First-principles data

[LAK on r2SCAN geometries] amorphous InGaZnO4, O vacancy holding one H (charge 0; as H on metal; the missing O was bonded to 3 In and 1 Ga; nearest metals Ga at 1.7 Å, In at 2.0 Å, In at 2.3 Å, In at 2.5 Å and Ga at 3.4 Å) (remark: not checked against measurements; a learned potential made the glass; this form is never the stable one in HSE06): rms width of the whole ESR spectrum from In, Ga and H hyperfine coupling = 41.0 mT, standard deviation of the full EPR spectrum due to In, Ga and H hyperfine splittings excluding the largest-contributing nucleus = 31.7 mT, participation ratio P of the spin distribution (~170-atom cell, whole cell = 1) = 0.052
[r2SCAN + T-matrix and Boltzmann transport] beta-gallia (C2/m), F at an interstitial site, defects of charge -1 at 1 × 10²⁰ cm⁻³, no scattering by free electrons or holes (remark: this method missed its lab check on dopants that give free carriers; the defect's scattering is probably a little low; the longest shear waves are probably too slow): mean phonon relaxation rate due to defect scattering at 1 THz = 0.27 ns⁻¹
[optB88-vdW//r2SCAN+rVV10] bare Ru(0001), (cyclopentadienyl)tris(dimethylamido)hafnium adsorbed on a full inhibitor layer of trimethoxy(propyl)silane (bound by Si(nPr)(OMe)3 → SiC6H15O3* + ½ H2; 1.9 per nm²), 1.57 nm² cell (remark: not checked against measurements): molecular adsorption energy, E(surface + molecule) − E(surface) − E(molecule) = -0.97 eV
[rev-vdW-DF2] the reaction SiCl2* → SiCl* + Cl* on Si-terminated C54-TiSi2(111) precovered with 17.6 Si per nm², 1.36 nm² cell (remark: the layer has a lower arrangement that the search missed; the surface itself rearranges; the layer rearranges into a lower form than its reference; the search may have missed a lower arrangement of the layer): Cl-Si bond length in the transition state (breaking bond) = 3.04 Å, ν_imag of the transition state (magnitude, slab frozen) = 41 1/cm, net QTAIM charge on the adsorbate in the transition state = -0.75 e, change in forward activation energy on including zero-point energy = -0.03 eV